Calculated properties

r2SCAN gives a rhombohedral InTeTm2(10-14) slab [R-3m, No. 166] a vacuum work function of 3.82 eV.